First-principles data

InHg2CsCl8 [P-1]; r²SCAN+rVV10; per-atom electron population of the occupied In(5p) states 1.4; per-atom electron population of the occupied Cl(3p) states 5.5; centroid of the occupied Cl 3p PDOS (E_VBM = 0) -1.48 eV
C14H6Cl2CuN2O8 [P-1]; r²SCAN+rVV10; per-atom electron population of the occupied Cu(3d) states 9.2; centroid of the occupied Cu 3d PDOS (E_VBM = 0) -2.20 eV; per-atom electron population of the occupied C(2p) states 2.5; centroid of the occupied C 2p PDOS (E_VBM = 0) -5.19 eV; per-atom electron population of the occupied O(2p) states 4.5; centroid of the occupied O 2p PDOS (E_VBM = 0) -4.03 eV